Simulation summary

With DFT (PBEsol), we obtain for Sc2S in P-3m1 (+3.6% uniaxial strain along [1-100]) (remark: without LO-TO splitting) a maximum zone-center phonon frequency (no LO-TO splitting) of 347 cm⁻¹.
Calculations on trigonal Ba2SrS3 in P-3m1, no. 164 with r2SCAN meta-GGA yield a density of 4.062 g/cc, an average nearest-neighbor distance of 3.131 angstrom, a lattice constant a of 4.449 angstrom, a c of 10.93 angstrom and an avg. NN distance at the S site (6 neighbors) of 3.150 angstrom.
With r2SCAN meta-GGA, we obtain for tetragonal AgAl5 in P4/mmm, no. 123 a product of resistivity and electron mean free path along the c direction of 11.15 10⁻¹⁶ Ω m².
Calculations on rhombohedral In2Te in R-3m, no. 166 (under 4 GPa) with HSE06 hybrid DFT yield a mean atomic volume of 27.8 Å3/atom.
As measured, unstrained SiC (6H, P63mc) has a density of 3.22 g/cm³ (ceramic, hot pressed, 92% 6H with minor other polytypes, minimal porosity). Calculations on SiC in P42/mnm (-3% uniaxial strain along [100]) with r2SCAN meta-GGA yield a c of 3.085 angstrom, a density of 3.155 g/cc, an average nearest-neighbor distance of 1.852 angstrom, a smallest first-neighbour distance of carbon of 1.852 angstrom, a maximum first-shell bond length around carbon of 1.900 angstrom and a mean ε_trans of 0.598 %.
With r2SCAN meta-GGA, we obtain for cubic In3Zn in Pm-3m, no. 221 (remark: doubtful) an average DOS within approximately ±0.2 eV of the Fermi level of 0.374 states/eV per atom and a mean magnitude of the group velocity on the Fermi surface of 15.64 10⁵ m/s.
Calculations on orthorhombic TiAu3 in Fmmm, no. 69 with r2SCAN meta-GGA yield a calculated band gap Eg of 0.00 eV.
With DFT (PBEsol), we obtain for tetragonal TiGe in P4/mmm, no. 123 an enthalpy of formation of -0.04 eV per atom.
With DFT (PBEsol), we obtain for tetragonal Mg3Cu2Pb in P4/mmm, no. 123 a softest optical mode frequency at q = 0 (negative if unstable) of 45.27 cm⁻¹.
With PET-OMAD-S (machine-learned potential), we obtain for InGa3P3Sb in R3m a mean atomic volume of 23.4 Å3/atom.
Calculations on PdCu4 in I4/m with vdW-DF-C09 yield an enthalpy of formation of -0.05 eV per atom.
As measured, unstrained K (Im-3m) has a plasma energy of 3.84 eV (300 K, extrapolated from infrared, Drude fit from infrared). As measured, unstrained K (bcc, Im-3m) has a plasma energy of 3.72 eV (optical). Calculations on body-centered cubic K (+2% (001) biaxial strain, out-of-plane dimension fixed) with optPBE-vdW yield an average DOS within approximately ±0.2 eV of the Fermi level of 0.756 states/eV per atom, a mean magnitude of the group velocity on the Fermi surface of 8.229 10⁵ m/s, a directionally averaged bare plasma frequency of 4.160 eV, an ab-plane unscreened plasma frequency of 4.163 eV, a c-axis Drude plasma frequency of 4.153 eV and a ⟨ρλ⟩ (orientational average) of 22.41 10⁻¹⁶ Ω m².
As measured, CoSi2 (cubic, Fm-3m) at ambient pressure has a density of 4.9 g/cm³ (298 K). With r2SCAN meta-GGA, we obtain for tetragonal CoSi2 in I4/mcm, no. 140 (under 3 GPa) a lattice constant a of 5.409 angstrom, a c of 4.778 angstrom, a density of 5.470 g/cc, an average nearest-neighbor distance of 2.361 angstrom, a smallest first-neighbour distance of silicon of 2.361 angstrom and a maximum first-shell bond length around silicon of 2.424 angstrom.
Calculations on AlB6N4P3 in R3m with MACE-MPA-0 (machine-learned potential) yield a stiffness matrix element C44 of 94.60 GPa, a polycrystalline Poisson's ratio ν (Hill average) of 0.313, a longitudinal wave velocity of the polycrystalline aggregate of 10.70 km s⁻¹, a vt (polycrystal) of 5.589 km s⁻¹ and a Debye characteristic temperature from elastic data of 897.5 K.
Calculations on trigonal PdNi2InSb in P3m1, no. 156 with mBEEF yield a calculated band gap Eg of 0.00 eV.
With optB86b-vdW, we obtain for orthorhombic W2PtNi in Pmm2, no. 25 a mean atomic volume of 14.3 Å3/atom.
With r2SCAN meta-GGA, we obtain for orthorhombic Fr4CuBr3 in Cmmm, no. 65 a softest optical mode frequency at q = 0 (negative if unstable) of 17.13 cm⁻¹.
Calculations on TiIrRhAl6 in P4mm with HISS yield a calculated band gap Eg of 0.00 eV.
Calculations on tetragonal Cd3S2Te in I-4m2, no. 119 with PET-OMat-S (machine-learned potential) yield a mean atomic volume of 29.3 Å3/atom.
Calculations on orthorhombic NbTiMo2 in Imm2, no. 44 with HSE06 hybrid DFT yield an enthalpy of formation of -0.12 eV per atom.
Calculations on cubic ordered InSb0.25As0.75 in Pm-3m, no. 221 with DFT-LDA yield an average DOS within approximately ±0.4 eV of the Fermi level of 0.521 states/eV per atom, a maximum zone-centre vibrational frequency of the computational cell of 178.0 cm⁻¹ and an InAs–InSb mixing energy (Fm-3m endmembers as reference) of 37.08 meV per atom.
Measurements on Al2S3 (P61) find a band gap of 4.1 eV. Calculations on Al2S3 in R-3 with sX-LDA yield a calculated band gap Eg of 2.66 eV.
Calculations on FeIn2 in Fmmm (on the lattice of FeSn2) with HSE06 hybrid DFT yield a net magnetic moment μ of 0.00 Bohr magnetons per atom.
Calculations on cubic MgSeO in P213, no. 198 with PET-OMAD-S (machine-learned potential) yield a bulk modulus K of 81 GPa.